Formula & Space group & Theory & Mean distance d_avg of the 2 nearest atoms from the P site [Å] \\
\hline
Cs3RbAu2P2 & Pm & r2SCAN & 2.401 \\